Mn4KAs3 (P4/mmm, #123) by PBEsol+SOC → theoretical band gap 0.00 eV